First-principles data

Formula  Symmetry  Case  Method  Remark  Formation energy E_f [eV]
stannite Cu2HgSnSe4  I-42m  neutral Se-on-Sn antisite, 32-atom cell, from the pure elements  PET-MAD-S 1.6 (machine-learned potential)  -  2.3
Ga₂InAs₃  P1, #1  neutral Ga vacancy (site 1 of 4), 24-atom supercell, referenced to the pure elements  rev-vdW-DF2  doubtful: it includes the strain energy of another functional's geometry  2.6
MoTaSe₃Te  P3m1, #156  neutral Mo on the Se site (site 2 of 3), 24-atom supercell, referenced to the pure elements  DFT (LDA)  doubtful: it includes the strain energy of another functional's geometry  3.8
MoN  P63/mmc  neutral C interstitial, 32-atom cell, Mo-rich  DFT-r2SCAN  doubtful: it includes the strain energy of another functional's geometry  4.0
ordered Si₀.₈₇₅Ge₀.₁₂₅  Cm, #8  neutral Si on the Ge site, supercell of 32 atoms, under silicon-rich conditions  optB88-vdW  doubtful: it includes the strain energy of another functional's geometry  0.2
Sn₂Si₇C  P1, #1  neutral Si vacancy (site 1 of 7), 30-atom supercell, referenced to the pure elements  DFT-PBE  doubtful: it includes the strain energy of another functional's geometry  1.3
jadeite (AlNaSi₂O₆)  -  neutral Al vacancy, 40-atom supercell, referenced to the pure elements  PET-OMat-S+D3(BJ) (machine-learned potential)  -  13.3
ordered LiCl₀.₈Br₀.₂  I4/mmm, #139  neutral Br on the Cl site (site 1 of 2), 50-atom supercell, referenced to the pure elements  DFT-PBE  doubtful: it includes the strain energy of another functional's geometry  0.6